Crystal  Space group  Functional  E_form [eV/atom]
HfAl₂Si  Cmcm, orthorhombic  SCAN  -0.34
Ga₃Al₂Sb₅  C2, monoclinic  DFT (LDA)  -0.17